## RuTi (Pm-3m), La on Ru's site
r²SCAN results
net Bader charge of lanthanum: 0.06 e
local magnetic moment on La: 0 μ_B
Ω_rel: 13.0 Å³
nearest La–Ti separation: 2.48 angstrom
nearest La–Ru separation: 2.98 angstrom

## hexagonal La2O3 (P-3m1, #164), substitutional hafnium on the lanthanum site paired with substitutional yttrium on the lanthanum site, charge +1, on the O site with 4 La at 2.37 to 2.45 Å
r²SCAN results
average Bader charge of 2 La atoms 3.6 Å from the defect center: 2.09 e
Bader charge of one La atom 3.9 Å from the defect center: 2.08 e
Bader charge of one La atom 4.0 Å from the defect center: 2.08 e
Bader charge of one La atom 4.3 Å from the defect center: 2.09 e
Bader charge of one La atom 4.4 Å from the defect center: 2.09 e
Bader charge of one O atom 4.5 Å from the defect center: -1.37 e